Simulation summary

[r²SCAN] Bi3NF6 (#57): elastic stiffness constant C11 = 111 GPa, elastic stiffness constant C12 = 50.4 GPa, elastic stiffness constant C13 = 43.0 GPa, elastic stiffness constant C22 = 110 GPa, elastic stiffness constant C23 = 40.2 GPa, elastic stiffness constant C33 = 97.7 GPa
[r2SCAN+rVV10] C14H6BiClN2O4 (#2): elastic stiffness constant C44 = 11.8 GPa, elastic stiffness constant C55 = 11.5 GPa, elastic stiffness constant C66 = 11.1 GPa, elastic stiffness constant C14 = 1.7 GPa, elastic stiffness constant C15 = 2.0 GPa, elastic stiffness constant C16 = 1.7 GPa
[r2SCAN+rVV10] LaSb3Se6 (#11): elastic stiffness constant C11 = 51.1 GPa, elastic stiffness constant C12 = 24.3 GPa, elastic stiffness constant C13 = 20.5 GPa, elastic stiffness constant C22 = 80.8 GPa, elastic stiffness constant C23 = 16.9 GPa, elastic stiffness constant C33 = 36.1 GPa
[r2SCAN+rVV10] C4H10Cl2FeN2 (C2/c): elastic stiffness constant C46 = 1.6 GPa
[r2SCAN+rVV10] BaGeSe2 (#26): elastic stiffness constant C11 = 59.8 GPa, elastic stiffness constant C12 = 30.6 GPa, elastic stiffness constant C13 = 22.3 GPa, elastic stiffness constant C22 = 59.8 GPa, elastic stiffness constant C23 = 25.8 GPa, elastic stiffness constant C33 = 75.5 GPa
[r²SCAN] NASICON-type NaHf2(AsO4)3: elastic stiffness constant C11 = 173 GPa, elastic stiffness constant C12 = 81.8 GPa, elastic stiffness constant C13 = 53.2 GPa, elastic stiffness constant C33 = 103 GPa, elastic stiffness constant C44 = 47.3 GPa, elastic stiffness constant C14 = -6.9 GPa
[r2SCAN+rVV10] MnIn2Se3S (#1): elastic stiffness constant C45 = 0.0 GPa, elastic stiffness constant C46 = -0.1 GPa, elastic stiffness constant C56 = 0.2 GPa
[r2SCAN+rVV10] AgGaTe2 (#115): elastic stiffness constant C11 = 76.2 GPa, elastic stiffness constant C12 = 26.5 GPa, elastic stiffness constant C13 = 42.1 GPa, elastic stiffness constant C33 = 68.4 GPa, elastic stiffness constant C44 = 20.6 GPa, elastic stiffness constant C66 = 8.9 GPa
[r2SCAN+U] Ni9O10 (#2): elastic stiffness constant C11 = 320 GPa, elastic stiffness constant C12 = 131 GPa, elastic stiffness constant C13 = 120 GPa, elastic stiffness constant C22 = 340 GPa, elastic stiffness constant C23 = 116 GPa, elastic stiffness constant C33 = 309 GPa
[r²SCAN] Ti2Pt2GaSb (#122): elastic stiffness constant C11 = 214 GPa, elastic stiffness constant C12 = 123 GPa, elastic stiffness constant C13 = 122 GPa, elastic stiffness constant C33 = 211 GPa, elastic stiffness constant C44 = 75.6 GPa, elastic stiffness constant C66 = 75.5 GPa
[r²SCAN] CaHfRh (#129): elastic stiffness constant C11 = 101 GPa, elastic stiffness constant C12 = 70.7 GPa, elastic stiffness constant C13 = 49.1 GPa, elastic stiffness constant C33 = 63.1 GPa, elastic stiffness constant C44 = 15.3 GPa, elastic stiffness constant C66 = 38.2 GPa
[r2SCAN+U] CoCrV4O12 (#1): elastic stiffness constant C44 = 30.4 GPa, elastic stiffness constant C55 = 35.6 GPa, elastic stiffness constant C66 = 33.3 GPa, elastic stiffness constant C14 = -0.8 GPa, elastic stiffness constant C15 = 0.6 GPa, elastic stiffness constant C16 = 5.7 GPa
[r²SCAN] BaPt2ZnSn (#119): elastic stiffness constant C11 = 110 GPa, elastic stiffness constant C12 = 63.5 GPa, elastic stiffness constant C13 = 80.2 GPa, elastic stiffness constant C33 = 122 GPa, elastic stiffness constant C44 = 32.3 GPa, elastic stiffness constant C66 = 9.6 GPa
[r²SCAN] Ti3Si2 (P4/mbm): elastic stiffness constant C11 = 331 GPa, elastic stiffness constant C12 = 63.6 GPa, elastic stiffness constant C13 = 98.9 GPa, elastic stiffness constant C33 = 209 GPa, elastic stiffness constant C44 = 133 GPa, elastic stiffness constant C66 = 111 GPa
[r²SCAN] YPdSi (#59): elastic stiffness constant C11 = 221 GPa, elastic stiffness constant C12 = 60.2 GPa, elastic stiffness constant C13 = 104 GPa, elastic stiffness constant C22 = 176 GPa, elastic stiffness constant C23 = 76.6 GPa, elastic stiffness constant C33 = 197 GPa
[r²SCAN] SrCaCu (#63): elastic stiffness constant C11 = 40.4 GPa, elastic stiffness constant C12 = 15.5 GPa, elastic stiffness constant C13 = 14.4 GPa, elastic stiffness constant C22 = 26.4 GPa, elastic stiffness constant C23 = 16.4 GPa, elastic stiffness constant C33 = 43.8 GPa